Calculated properties

At the rev-vdW-DF2 level, sodium trisulfide [No. 43] shows a hole mass (harmonic mean over directions) of 2.150 m_e.
According to r²SCAN+D3(BJ), Ga2Te2BrI [Cm] (remark: without LO-TO splitting) has a highest zone-center phonon frequency of 288 cm-1.
According to rVV10, C2 I4 S2 [No. 14] has a volume of 30 Å³/atom.
At the PET-OMat-S (machine-learned potential) level, the W-Ir-Ni compound W2IrNi [No. 25] (+1.5% [100] uniaxial strain) shows a lowest optical phonon at the zone centre (negative if imaginary) of 69.63 cm⁻¹.